First-principles data

When an O atom (neighbours Ga at 1.91 Å (which has 4 O), Zn at 2.08 Å (4 O), In at 2.25 Å (5 O), In at 2.31 Å (5 O); 2.26 Å from the defect) at an O vacancy (charge +2; the missing O was bonded to 1 In and 2 Ga; nearest metals In at 2.2 Å, Ga at 2.2 Å, Ga at 2.3 Å, In at 3.4 Å and Zn at 3.4 Å) in amorphous oxide with a metal composition of In:Ga:Zn = 2:3:1 (1 eV broadening, energy scale calibrated to ZnO's measured peak) is calculated with LAK with a full core hole on r2SCAN geometries (remark: not checked against measurements; a learned potential made the glass), the peak cross-section of the O K-edge absorption (1st of 2 peaks) is 0.97 Mb and the peak cross-section of the O K-edge absorption (2nd of 2 peaks) is 0.75 Mb.
When an O atom (neighbours Ga at 1.85 Å (which has 4 O), Ga at 1.88 Å (4 O), In at 2.20 Å (5 O)) in amorphous In-Ga-Zn oxide (In:Ga:Zn = 3:2:1) (defect-free, quenched sample 6, 1 eV broadening, energy scale calibrated to ZnO's measured peak) is calculated with LAK with a full core hole on r2SCAN geometries (remark: not checked against measurements; a learned potential made the glass), the peak cross-section of the O K-edge absorption (1st of 2 peaks) is 1.11 Mb and the peak cross-section of the O K-edge absorption (2nd of 2 peaks) is 0.41 Mb.
We ran r2SCAN with a full core hole on an O atom (neighbours Zn at 1.95 Å (which has 5 O), Zn at 1.97 Å (4 O), Zn at 2.09 Å (4 O), In at 2.12 Å (5 O)) in amorphous oxide with a metal composition of In:Ga:Zn = 1:4:1 (defect-free, quenched sample 4, 1 eV broadening, energy scale calibrated to ZnO's measured peak) (remark: not checked against measurements; a learned potential made the glass) and found that its peak cross-section of the O K-edge absorption (1st of 4 peaks) is 1.00 Mb, its peak cross-section of the O K-edge absorption (2nd of 4 peaks) is 0.89 Mb, its peak cross-section of the O K-edge absorption (3rd of 4 peaks) is 0.53 Mb and its peak cross-section of the O K-edge absorption (4th of 4 peaks) is 0.52 Mb.
When an O atom (of a hydroxyl; neighbours Ga at 1.96 Å (which has 5 O), Ga at 1.97 Å (5 O); H at 1.005 Å; 1.01 Å from the defect) at interstitial H (charge +1; as a hydroxyl; nearest metals Ga at 2.3 Å, Ga at 2.4 Å, Ga at 2.5 Å, Ga at 2.6 Å and Ga at 3.4 Å) in a-GaZnO (Ga:Zn = 5:1) (1 eV broadening, energy scale calibrated to ZnO's measured peak) is calculated with LAK with a full core hole on r2SCAN geometries (remark: not checked against measurements; a learned potential made the glass; includes a lasting rearrangement of the glass), the peak cross-section of the O K-edge absorption (1st of 4 peaks) is 1.10 Mb, the peak cross-section of the O K-edge absorption (2nd of 4 peaks) is 1.07 Mb, the peak cross-section of the O K-edge absorption (3rd of 4 peaks) is 1.04 Mb and the peak cross-section of the O K-edge absorption (4th of 4 peaks) is 0.60 Mb.
When an O atom (neighbours In at 2.10 Å (which has 5 O), In at 2.20 Å (5 O), In at 2.24 Å (5 O), In at 2.36 Å (6 O)) in a-InGaO (In:Ga = 3:1) (defect-free, quenched sample 7, 1 eV broadening, energy scale calibrated to ZnO's measured peak) is calculated with r2SCAN with a full core hole (remark: not checked against measurements; a learned potential made the glass), the peak cross-section of the O K-edge absorption (1st of 2 peaks) is 1.26 Mb and the peak cross-section of the O K-edge absorption (2nd of 2 peaks) is 0.70 Mb.
When an O atom (neighbours Ga at 1.82 Å (which has 4 O), Zn at 2.00 Å (5 O), Zn at 2.01 Å (4 O), Zn at 2.41 Å (5 O)) in amorphous oxide with a metal composition of In:Ga:Zn = 1:3:6 (defect-free, quenched sample 8, 1 eV broadening, energy scale calibrated to ZnO's measured peak) is calculated with r2SCAN with half a core hole (remark: not checked against measurements; a learned potential made the glass), the peak cross-section of the O K-edge absorption (1st of 4 peaks) is 0.98 Mb, the peak cross-section of the O K-edge absorption (2nd of 4 peaks) is 1.13 Mb, the peak cross-section of the O K-edge absorption (3rd of 4 peaks) is 0.56 Mb and the peak cross-section of the O K-edge absorption (4th of 4 peaks) is 0.52 Mb.
When an O atom (neighbours In at 2.11 Å (which has 6 O), In at 2.11 Å (5 O), In at 2.22 Å (5 O), In at 2.46 Å (6 O)) in amorphous In-Zn oxide (In:Zn = 5:1) (defect-free, quenched sample 4, 1 eV broadening, energy scale calibrated to ZnO's measured peak) is calculated with r2SCAN with half a core hole (remark: not checked against measurements; a learned potential made the glass), the peak cross-section of the O K-edge absorption (1st of 3 peaks) is 1.13 Mb, the peak cross-section of the O K-edge absorption (2nd of 3 peaks) is 0.97 Mb and the peak cross-section of the O K-edge absorption (3rd of 3 peaks) is 0.38 Mb.
We ran r2SCAN with a full core hole on an O atom (of a hydroxyl; neighbours Zn at 1.98 Å (which has 4 O), In at 2.10 Å (5 O); H at 0.973 Å; 0.97 Å from the defect) at interstitial H (charge +1; as a hydroxyl; nearest metals Zn at 2.4 Å, In at 2.6 Å, In at 2.7 Å, In at 2.8 Å and In at 3.4 Å) in amorphous oxide with a metal composition of In:Ga:Zn = 3:1:1 (1 eV broadening, energy scale calibrated to ZnO's measured peak) (remark: not checked against measurements; a learned potential made the glass) and found that its peak cross-section of the O K-edge absorption (the only peak) is 1.52 Mb.